Simulation summary

## ScNiAl2, (001) film, about 13 Å thick, with Sn for the outermost Al
DFT (PBEsol) results
WF: 4.51 eV